Computed values

Compound, System, Theory, Force pulling the MoCl back (at 14.59 fs) [eV/Å], Force pulling the MoCl back (at 30 fs) [eV/Å], Force pulling the MoCl back (at 44.56 fs) [eV/Å], Force pulling the MoCl back (at 67.12 fs) [eV/Å], Force pulling the MoCl back (at 88.94 fs) [eV/Å], Force pulling the MoCl back (at 115.12 fs) [eV/Å]
"molybdenum (110) (clean starting surface, added chlorine coverage 7.2 nm⁻²)", "recoil ejection of MoCl from the surface, MoCl incl. shared ligands, outward surface-normal recoil of 10.42 eV (one trajectory), 10 Mo-Mo, 1 Mo-Cl, 2 Cl-Mo surface bonds, Mo 1.90 Å below the top atom, 0.84 nm² cell, 0 K", r²SCAN molecular dynamics, 4.06, 4.49, 2.64, 2.23, 2.04, 1.77